Simulation summary

r2SCAN on HSE06 geometries gives Fe on Ga's site next to Mg on Ga's site in wurtzite GaN [P63mc] (charge 0, spin 2, about Cs symmetry, nucleus: N with 1 Fe at 1.93 Å and 3 Ga at 1.96 to 1.98 Å, 1.93 Å from the atom with the most spin) a N↑ − N↓ in the atom's Voronoi cell of 0.143 electrons.

r2SCAN on HSE06 geometries gives a pair made of Al-site Sc and Al-site Y in aluminium nitride (charge -1, spin 1/2, about C1 symmetry, nucleus: Sc with 4 N at 2.04 to 2.11 Å, part of the defect and with the most spin) a N↑ − N↓ in the atom's Voronoi cell of 0.333 electrons.

HSE06 predicts that a pair made of As-site C and an As-site vacancy in gallium monoarsenide (charge -1, spin 1/2, about C1 symmetry, nucleus: Ga with 3 As at 2.50 to 2.61 Å and 1 Ga at 2.84 Å, 3.56 Å from the atom with the most spin) (remark: this charge is never the stable one) has a N↑ − N↓ in the atom's Voronoi cell of 0.049 electrons, a s-orbital spin population in the atom's PAW sphere of 0.017 electrons, a N_p↑ − N_p↓ in the atom's PAW sphere of 0.011 electrons and a d-orbital spin population in the atom's PAW sphere of 0.007 electrons.

DD-PBE0 on HSE06 geometries gives Hf-site Tc in baddeleyite-type hafnium(IV) oxide (charge -1, spin 1, about C1 symmetry, nucleus: Hf with 7 O at 2.04 to 2.24 Å, 3.33 Å from the atom with the most spin) a N↑ − N↓ in the atom's Voronoi cell of 0.004 electrons.

HSE06 predicts that a pair made of Hf-site La and an O-site vacancy in hafnium(IV) silicate [#141] (charge -2, spin 1/2, about Cs symmetry, nucleus: Si with 3 O at 1.70 to 1.72 Å, 2.99 Å from the atom with the most spin) has a N↑ − N↓ in the atom's Voronoi cell of 0.135 electrons, a s-orbital spin population in the atom's PAW sphere of 0.009 electrons, a N_p↑ − N_p↓ in the atom's PAW sphere of 0.012 electrons and a d-orbital spin population in the atom's PAW sphere of 0.014 electrons.

PBEsol on HSE06 geometries gives La-site Cr in A-lanthanum sesquioxide (charge -1, spin 2, about C1 symmetry, nucleus: La with 7 O at 2.34 to 2.96 Å, 3.98 Å from the atom with the most spin) a N↑ − N↓ in the atom's Voronoi cell of 0.006 electrons.

PBEsol on HSE06 geometries gives a pair made of Au on a lattice site and Ge on a lattice site in elemental silicon (charge +1, spin 1, about Cs symmetry, nucleus: Au with 3 Si at 2.43 Å and 1 Ge at 2.57 Å, part of the defect and with the most spin) (remark: the ground state is unsure) a N↑ − N↓ in the atom's Voronoi cell of 0.287 electrons.

HSE06 gives a pair made of Si-site vanadium and a H interstitial in 4H-carborundum [#186] (4H polytype, charge 0, spin 1, on the quasi-cubic site of Si, about Cs symmetry, nucleus: Si with 4 C at 1.85 to 1.93 Å, 2.76 Å from the atom with the most spin) a N↑ − N↓ in the atom's Voronoi cell of 0.015 electrons, a s-orbital spin population in the atom's PAW sphere of 0.004 electrons, a N_p↑ − N_p↓ in the atom's PAW sphere of 0.001 electrons and a d-orbital spin population in the atom's PAW sphere of 0.005 electrons.